Computed values

SiCl3⁻ formation from Ta(SiCl3)Cl4 by gas-phase DEA with loss of neutral TaCl4 by ωB97M-V//ωB97X-D3(BJ) (remark: not checked against measurements) -> thermochemical threshold at 0 K -1.10 eV
H_i defect in amorphous In-Zn oxide, cation ratio In:Zn = 2:1, 168-atom sample no. 6 by HISS + transition-state theory with r2SCAN prefactors (remark: a learned potential made the glass; the activation energy is too high, to judge by measurements) -> log10 of the defect diffusion coefficient in cm²/s for charge state +1 at 100 °C -15.8, log10 of the defect diffusion coefficient in cm²/s for charge state +1 at 200 °C -12.9, log10 of the defect diffusion coefficient in cm²/s for charge state +1 at 300 °C -11.0, log10 of the defect diffusion coefficient in cm²/s for charge state +1 at 400 °C -9.7
gas-phase reaction HfI4 + cyclo[OSiH2OSiH2] → Hf(OSiH2OSiH2I)I3, second reactant: a molecular model of a siloxane ring of two Si; surface modeled: silica by ωB97M-V//ωB97X-D3(BJ) (remark: not checked against measurements; the new group bends back onto the metal, which a surface may not allow; the bond is only partly broken in the product) -> enthalpy change of the reaction at 298 K -130.4 kJ/mol, Gibbs free energy change for the reaction at 100 °C and 1 bar -77.3 kJ/mol, Gibbs free energy change for the reaction at 200 °C and 1 bar -61.9 kJ/mol, Gibbs free energy change for the reaction at 300 °C and 1 bar -46.6 kJ/mol, Gibbs free energy change for the reaction at 400 °C and 1 bar -31.3 kJ/mol
amorphous indium zinc oxide with an atomic In:Zn ratio of 1:3, O atom (bonded to 4 Zn; 2.54 Å from the defect) at an O vacancy holding one H (charge -1; as H on metal; the missing O was bonded to 4 Zn; nearest metals Zn at 1.3 Å, Zn at 1.7 Å, Zn at 1.7 Å, Zn at 2.8 Å and In at 3.3 Å) by r2SCAN meta-GGA (remark: not checked against measurements; a learned potential made the glass; it may ionize in a larger cell; metals trap two of the electrons, and in HSE06 such forms are almost never as stable as charge +1; includes a lasting rearrangement of the glass; without the cell's charged background, about 0.2 eV higher per unit of positive charge; with the core hole its sign may differ) -> ΔEB(O 1s, initial state) with respect to the pristine-film O average 0.07 eV, initial-state O 1s core-level shift (CLS) from the same atom's binding energy in the pristine structure 0.28 eV
the gas-phase dissociative ionization e⁻ + InCl2(NEtMe) → InCl(NEtMe)⁺ (rearranged) + Cl + 2 e⁻ by PBE0-D3(BJ)//ωB97X-D3(BJ) (remark: not checked against measurements) -> thermochemical threshold at 0 K 10.66 eV
B4C [#8], nickel interstitial by HSE06 hybrid DFT (remark: a lower state may be missing; this method missed its lab check on levels) -> zero-phonon line for electron capture in charge state +1 2.59 eV, lattice relaxation energy for electron capture by the +1 charge state 0.24 eV, average phonon energy for electron capture in charge state +1 80 meV, lower bound on the electron–phonon coupling strength (Huang–Rhys S) for electron capture at defect charge +1 3.1, classical electron capture barrier ΔEb (initial charge +1) 5.62 eV, free-to-bound emission peak (radiative electron capture, initial q = +1) 2.35 eV
AlHCl2 adsorbate on Rh(111) by rev-vdW-DF2 -> zero-point energy change on adsorption (ΔZPE) 0.01 eV, net charge of the adsorbed species by Bader analysis 0.52 e, work function change upon adsorption at one adsorbate per 1.01 nm² 0.36 eV, wavenumber of the stiffest harmonic adsorbate mode 1830 cm-1
C6* (chain) → 2 CCC* on Ru(0001), chain-C6: a chain of bare carbon atoms by r2SCAN+rVV10//rev-vdW-DF2 (remark: not checked against measurements) -> ΔEr (each adsorbed species calculated separately) -0.49 eV
Cu substituting for Al at the (211) twin boundary in θ-CuAl2, one antisite atom per 0.74 nm² by r2SCAN meta-GGA (remark: not checked against measurements) -> solute segregation energy to the energetically preferred site from a substitutional site in bulk CuAl2 (negative if bound) -0.49 eV
amorphous In-Ga-Zn oxide (In:Ga:Zn = 2:1:1), metal atom (of those within 4 Å) whose 1s level changes most at an O vacancy (charge +2) by LAK on r2SCAN geometries (remark: such values missed their lab check; a learned potential made the glass; some sites include a lasting rearrangement of the glass) -> magnitude of the ⁷¹Ga quadrupole coupling constant C_Q, averaged over 4 sites where the metal is Ga 26.9 MHz, absolute ⁷¹Ga C_Q (lowest of 4 sites where that metal is Ga) 12.1 MHz, maximum absolute ⁷¹Ga quadrupolar coupling constant C_Q among 4 sites where that atom is Ga 39.7 MHz, 1σ spread in the absolute ⁷¹Ga quadrupole coupling constant C_Q across 4 sites where the atom is Ga 14.1 MHz
amorphous Si44N62H26 (a model of SiN:H at 20 at.% H concentration), one Kr atom, at one cell's bottleneck, in a ring of 7 Si and 7 N atoms, centred 1.71 Å from the nearest atom of the undisturbed glass, closest contact Kr to H 2.42 Å by r2SCAN+rVV10 (remark: the glass is a bond-switching model; bonds of the glass change) -> hopping distance for the barrier crossing 5.9 angstrom, maximum host-atom displacement between the endpoints of the migration step 1.1 angstrom, energy barrier for that single jump from its higher-energy side at coarser settings 1.92 eV, energy barrier for that single jump from its lower-energy side at coarser settings 2.63 eV
the gas-phase dissociative electron attachment e⁻ + OsS2 → OsS⁻ + S by PBE0-D3(BJ)//ωB97X-D3(BJ) (remark: not checked against measurements) -> thermochemical threshold at 0 K 2.68 eV
CaIr2Ge2 [I4/mmm], r2SCAN structure by PBEsol + Boltzmann transport with a constant mean free path (remark: the same calculation in r2SCAN missed its lab check) -> ordinary Hall effect (OHE) coefficient in a weak a-axis magnetic field at 295 K (negative for electrons) 2.22 ×10⁻¹⁰ m³/C, low-field ordinary RH (295 K, H ∥ c) -3.05 ×10⁻¹⁰ m³/C, directional mean of the ordinary Hall coefficient for ωcτ ≪ 1 at 295 K (RH < 0 for electrons) 0.461 ×10⁻¹⁰ m³/C
β-Si3N4(0001) with 6.0 NH2 and 6.0 NH per nm², band of the scissor of NH2 bonded to Si (one mode per cell) at the reacting site before the step N-HfCl3* + NH3 → N-HfCl2(NH2)* + HCl (earlier: HfCl4 binds at N-H and loses Cl as HCl), 1.5 nm² cell by DFT (PBEsol) (remark: not checked against measurements) -> infrared intensity per cell for polarization perpendicular to the surface 24 km/mol
atomic O adsorbed on chlorinated rutile TiO2(110), with 2.6 terminal Cl and 2.6 bridging Cl per nm², coverage 0.87 per nm² by r2SCAN+rVV10 (remark: a bond of the surface opens) -> net charge of the adsorbed species by Bader partitioning -1.02 e, adsorbate-induced shift of the vacuum level -0.42 eV, absolute value of the Hirshfeld magnetic moment on the adsorbate 0.00 Bohr magnetons
second intermediate in the aqueous cleavage of the Si-O bond of Si(OH)F2-OH by acid hydrolysis with H3O⁺, 3 further explicit waters, etchant at 1 mol/L, associative path; at this point: adduct by B3LYP-D4/C-PCM -> distance between the central Si and the leaving O 1.698 angstrom
gas-phase reaction Al(CH3CH(CH2)CH3)3 → Al(CH3CH(CH2)CH3) + CH3CH(CH3)CH2CH2CH(CH3)CH3 by ωB97M-V//PBE0-D3(BJ) (remark: not checked against measurements) -> reaction enthalpy ΔrH at T = 298 K 138.1 kJ/mol
W(110) (clean surface), reaction Hf(MeCp)2Me(OMe) → C14H19HfO* + H* (by C-H scission; Hf(MeCp)2Me(OMe) = methoxo(methyl)bis(methylcyclopentadienyl)hafnium) at a full inhibitor layer of butylphosphonic acid (bound by BuPO3H2 → PC4H10O3* + ½ H2; 5.4 per nm²), less one molecule per cell,, 1.48 nm² cell by r2SCAN+rVV10 (remark: not checked against measurements; from a constrained structure, not a true saddle; the reference layer relaxed to a lower form) -> transition-state level, with the zero of energy at the separated reactants 3.80 eV, activation energy from the adsorbed state 4.44 eV, ΔETS = ETS(with inhibitor) − ETS(without inhibitor), best site on each surface 6.74 eV
single Ti atom on free-standing monolayer 1H-WS2 with one S of the top layer substituted by O by rev-vdW-DF2 on r2SCAN+rVV10 geometries (remark: the same calculation in r2SCAN+rVV10 missed its lab check) -> binding energy at the most stable site, relative to the free atom (positive = bound) 3.12 eV, ETS − E_free atom for penetration through the sheet 0.17 eV, energy at the most stable site relative to an adatom on the pristine sheet -0.95 eV, energy of the penetration transition state referenced to the adatom on the pristine sheet 2.34 eV
gaseous Si(OEt)3, name: triethoxosilicon by B2GP-PLYP-D3(BJ)//ωB97X-D3(BJ) (remark: not checked against measurements) -> VIE 7.35 eV, adiabatic ionisation energy 5.71 eV, electron affinity (vertical) 0.41 eV, adiabatic electron affinity (EA_a) 1.35 eV, negative-ion vertical detachment energy 2.27 eV
Co(CO)(NO)(a) → Co(CO)(a) + NO(a) on the cobalt (0001) surface by harmonic transition-state theory on optB88-vdW//rev-vdW-DF2 (remark: the same calculation in rev-vdW-DF2 missed its lab check on barriers; a ligand is bound by another atom than usual) -> log10(kf/s⁻¹) at 200 °C 9.1, log10(kf/s⁻¹) at 300 °C 9.8, log10(kf/s⁻¹) at 400 °C 10.4
model W native-oxide surface (amorphous WO3, 4.1 OH sites/nm²) with respect to amorphous SiO2 (4.1 OH sites/nm²), initial uptake of HfCl4 with no inhibitor, precursor at 10 Pa by transition-state theory on optB88-vdW//r2SCAN+rVV10 (no better than guessing on published processes) (remark: r2SCAN+rVV10 missed its lab check on sticking probabilities; first steps on ideal surfaces, not a film's selectivity; one patch of a glass that a learned potential made; the slab has a lower form; this approach missed its lab check on selectivity) -> log10 of the uptake rate on oxidised W over that on SiO2 at 150 °C 0.0, log10 of the uptake rate on oxidised W over that on SiO2 at 250 °C 0.0, log10 of the uptake rate on oxidised W over that on SiO2 at 350 °C 0.1
wurtzite Al0.75Sc0.25N with La on 8.33% of the cation sites, (0001) film at +1% biaxial strain, one quasi-random Al32Sc12La4N48 cell, uniform polarization reversal through the layered hexagonal structure by DFT-LDA (remark: not checked against measurements) -> ferroelectric switching energy barrier 240.3 meV per formula unit, relative energy of the reversed state (initial state = 0, dopants not redistributed) 23.9 meV per formula unit, Ps along c (ΔP/2) 103.8 μC cm⁻²
the gas-phase reaction SiH(NMe2)3 + NH3 → Si(NH2)(NMe2)3 + H2 by PBE0-D3(BJ) -> transition-state imaginary wavenumber (magnitude) 1240 cm-1, breaking N-H bond length in the transition state 1.200 angstrom, breaking Si-H bond length in the transition state 1.890 angstrom, internuclear distance of the partially formed H-H bond in the activated complex 1.125 angstrom, d(Si-N) of the forming bond in the transition state 1.895 angstrom
Si-terminated PtSi(011) slab with one N atom substituted for Si in its uppermost atomic plane, axes b < a < c, N relaxes off the site by BEEF-vdW on rescaled rev-vdW-DF2 geometries (remark: the same calculation in rev-vdW-DF2 missed its lab check on pure metals) -> substitutional impurity formation energy (μ_N set by gaseous NH3 minus 3/2 H2, μ_Si by bulk solid Si) 2.71 eV
H-occupied O vacancy in amorphous Ga-Zn oxide with Ga:Zn = 5:1, charge -1, with H bonded to Ga at 1.54 Å, and 2.33 Å from the nearest O by r2SCAN meta-GGA (remark: a learned potential made the glass; this method's wavenumbers just missed their lab check) -> highest H vibrational frequency in the harmonic approximation 2051 cm-1, Bader charge of the hydrogen atom -0.42 e
In-Ga-Zn oxide (amorphous, 4:1:1 metal atomic ratio), Zn atom (bonded to 4 O; 3.64 Å from the defect) at an O vacancy holding one H (charge +1; as H on metal; the missing O was bonded to 2 In and 2 Ga; nearest metals Ga at 1.8 Å, Ga at 2.0 Å, In at 2.3 Å, In at 2.4 Å and Ga at 3.4 Å) by LAK on r2SCAN geometries (remark: such values missed their lab check; a learned potential made the glass) -> ⁶⁷Zn NMR quadrupolar coupling parameter C_Q -26.9 MHz
adsorbate-free α-Al2O3(0001), ordered monolayer of the carboxylic acid C7H6O2 (R-COOH → RCOO* + H*, R = phenyl, H* on a surface anion) by optB88-vdW on rev-vdW-DF2 geometries (remark: this kind of calculation missed its lab check) -> packing density with the lowest energy per molecule among 2.56, 3.41 and 5.11 3.41 molecules/nm²
SiCl4 on (111)-oriented diamond with a single hydrogen atom bonded to every surface carbon, coverage 1.14 per nm², intact by RPA+rSE@PBEsol//r2SCAN+rVV10 (remark: not checked against measurements) -> E_slab+ads − E_slab − E_ads,free -0.31 eV
the gas-phase reaction Ru(CO)4(PEt3) → Ru(CO)4 + PEt3 by a collision-limit estimate on ωB97M-V//PBE0-D3(BJ) (remark: not checked against measurements) -> upper-bound log10 k(p→∞) at 200 °C, with k in s⁻¹ -1.6, upper-bound log10 k(p→∞) at 300 °C, with k in s⁻¹ 2.2, upper-bound log10 k(p→∞) at 400 °C, with k in s⁻¹ 4.8
zinc blende BP, iron interstitial by DD-RSH-CAM -> minimum Fe–B interatomic distance in charge state +2 2.06 angstrom, minimum Fe–B interatomic distance in charge state +1 2.03 angstrom, minimum Fe–B interatomic distance in charge state 0 2.02 angstrom
tetragonal (P42/nmc) HfO2 with Gd on 3.12% of the cation sites and Nb on 3.12% of the cation sites, stress-free, one quasi-random Hf30GdNbO64 cell by HSE06 on r2SCAN+rVV10 geometries (remark: the same calculation in r2SCAN+rVV10 missed its lab check) -> total energy difference with respect to the polar Pca2_1 polymorph 62.4 meV per formula unit